Zr2TiC2 (space group C2/m) | r²SCAN | density of states within about 0.4 eV of the Fermi level 0.441 states/eV per atom
strontium nickelate (space group P6$_3$mc), (10$\bar{1}$0) face, d$_{slab}$ = 13.9 Å | HSE06 | mean distance to the nearest neighbour 1.989 Å | distance between the film's outermost nuclei 12.22 Å | shortest distance between two atoms 1.839 Å
Si5CGe4 (space group Cm) | PBEsol | density of states within about 0.2 eV of the Fermi level 0.052 states/eV per atom | shear modulus (Hill average) 62.67 GPa | Young's modulus (Hill average) 153.5 GPa | Poisson's ratio (Hill average) 0.225 | Vickers hardness (empirical estimate) 9.463 GPa | longitudinal speed of sound in a polycrystal 6.705 km/s
tantalum rhodium phosphide TaRhP (space group Pnma) | HISS | density of states within about 0.4 eV of the Fermi level 0.399 states/eV per atom
In$_4$PbGe$_3$Te$_4$ (space group Pm) | r²SCAN+D3(BJ) | volume 32.8 Å³/atom
tin manganese telluride Sn$_2$MnTe$_4$ (space group C2/m) | r²SCAN | density of states within about 0.2 eV of the Fermi level 0.340 states/eV per atom | spin polarisation near the Fermi level 6.75 % | largest spin moment on one atom 3.959 μB
calcium scandium boride CaScB$_4$ (space group P6/mmm), (11$\bar{2}$0) face, d$_{slab}$ = 7.9 Å | HSE06 (remark: doubtful: it includes the strain energy of another functional's geometry) | surface energy 2.26 J/m2
Cs5KS6 (space group Amm2) | r²SCAN | volume 38.6 Å³/atom
cubic boron nitride | HSE06 | computed widest gap near the Fermi level 5.817 eV | computed gap between filled and empty levels 5.817 eV; vs measured: band gap 6.4 eV (zincblende, 300 K)
HPbOI (space group C2/m), neutral vacancy on the H sublattice, 32-atom host supercell, chemical potentials taken from the elemental phases | HSE06 (remark: doubtful: it includes the strain energy of another functional's geometry) | defect formation energy 2.85 eV
tetragonal lanthanum vanadate, Ta replacing La, 1/6 substitution | PBEsol | substitution energy 5.47 eV
Ge$_2$Si (space group I4$_1$/amd), (101) face, 11.6 Å slab, dangling bonds saturated with H | r²SCAN | ionization energy 4.55 eV